Computed values

When a substitutional Ti impurity at the In site (TiIn) (site 2 of 5) in trigonal AlIn5P2As4 in P3m1 (x_Ti = 20%) is calculated with TASK, the total spin magnetic moment of the cell is 1 μB and the largest on-site spin moment is 1.029 μB.